Simulation summary

compound & symmetry & system & measured & functional & remark & result \\
\hline
In$_{3}$PAs$_{2}$ & Imm2, No. 44 & - & - & mBJ & - & m$_{e}$* 0.06 mₑ \\
Hg2Zn3S5 & R3m & - & - & HSE06 & - & formation enthalpy -0.65 eV/atom \\
ordered Mg$_{0.5}$Hg$_{0.5}$S & C2/m, No. 12 & - & - & PET-MAD-S 1.6 (machine-learned potential) & - & volume 22.7 A^3/atom \\
Ti$_{4}$N$_{4}$At$_{3}$Br & Fmm2, No. 42 & - & - & rVV10 & - & lowest q = 0 optical phonon frequency ν$_{opt}$ (minus sign if imaginary) 41.41 cm^-1 \\
Li2ReBr6 & R-3 & - & - & optB86b-vdW & not the ground state & magnetization M 0.33 Bohr magnetons per atom \\
sphalerite (ZnS) & - & -3% (111) biaxial strain, out-of-plane dimension fixed & unstrained ZnS (zincblende, F-43m): band gap 3.68 eV (300 K) & GLLB-SC & - & calculated lowest direct band-gap energy E$_{dir}$ 3.878 eV \\
GaLa$_{3}$O$_{6}$ & Cmc2$_{1}$, No. 36 & at a pressure of 12 GPa & - & r²SCAN & - & calculated lowest direct band-gap energy E$_{dir}$ 4.705 eV \\
PbGa$_{2}$Br$_{6}$ & R3, No. 146 & -3% (0001) biaxial strain & - & r2SCAN+D3(BJ) & - & elastic strain energy 5.540 meV per atom; average in-plane stress (tensile positive) -0.978 GPa \\
HfZrMoNi & P4mm & - & - & MS-B86bl & - & calculated band gap E$_{g}$ 0.00 eV \\
ordered Ga$_{0.5}$Al$_{0.5}$Sb & I$\bar{4}$2d, No. 122 & - & - & HSE06 & - & calculated lowest direct band-gap energy E$_{dir}$ 1.461 eV; orientationally averaged effective hole mass (harmonic average) 0.144 mₑ \\
In$_{2}$ScN$_{3}$ & P$\bar{3}$m1, No. 164 & -0.5% (0001) biaxial strain & - & vdW-DF3-opt1 & - & calculated band gap E$_{g}$ 1.11 eV \\
AlPtMo$_{3}$Nb$_{3}$ & R3, No. 146 & - & - & r2SCAN+SOC & doubtful: the average over energy may be far from the value at the Fermi level itself, and can even change the other way & DOS near E$_{F}$ (about ±0.2 eV) 1.118 states/eV per atom \\
Bi$_{2}$Sb$_{2}$S$_{3}$Te$_{3}$ & R$\bar{3}$m, No. 166 & - & - & LDA & without LO-TO splitting & maximum zone-center phonon frequency (no LO-TO splitting) 238 cm^-1 \\
MoW$_{3}$S$_{4}$O$_{4}$ & Pm, No. 6 & -1% strain applied along the [100] axis & - & r2SCAN+D3(BJ) & - & volume 14.6 A^3/atom \\
Ta2AsP & R3m & - & - & HSE12s & - & calculated band gap E$_{g}$ 0.00 eV \\
ZnCuY$_{4}$ & P4/mmm, No. 123 & - & - & HSE06 & - & elastic modulus C$_{33}$ 87.20 GPa; elastic modulus C$_{44}$ 37.68 GPa; isotropic Poisson ratio (VRH) 0.226; isotropic aggregate V$_{P}$ 4.440 km/s; transverse elastic wave velocity in the polycrystal 2.641 km/s; θ$_{D}$^el 292.4 K \\
Sc2HfAu2 & P-3m1 & - & - & r²SCAN & - & volume 22.0 A^3/atom \\
TeS$_{2}$ & Fdd2, No. 43 & - & - & PBEsol & - & lowest q = 0 optical phonon frequency ν$_{opt}$ (minus sign if imaginary) 79.96 cm^-1; orientationally averaged electronic relative permittivity ε$_{r}$,∞ 12.04; static refractive index n(0) averaged over directions 3.469 \\
AlVO4 & Cmcm & - & - & LDA & - & orientationally averaged effective hole mass (harmonic average) 1.825 mₑ \\
La2Ru4ZnSn3 & P-4m2 & - & - & r2SCAN+SOC & - & volume 21.3 A^3/atom \\
AlIr$_{3}$V$_{2}$ & P4/mmm, No. 123 & - & - & HSE06 & - & DOS near E$_{F}$ (about ±0.2 eV) 0.578 states/eV per atom \\
ZrLa$_{2}$BaO$_{6}$ & R3, No. 146 & - & - & r²SCAN & - & calculated lowest direct band-gap energy E$_{dir}$ 4.736 eV \\
ZnNiSi & Imma, No. 74 & - & - & PBEsol & - & θ$_{D}$^el 438.6 K \\
Ga7P4As3 & R3m & - & - & PET-OMAD-S (machine-learned potential) & - & VRH shear modulus G 41.38 GPa; VRH Young's modulus 104.2 GPa; elastic modulus C$_{11}$ 135.9 GPa; elastic modulus C$_{12}$ 45.64 GPa; elastic modulus C$_{13}$ 35.52 GPa; elastic modulus C$_{33}$ 144.3 GPa \\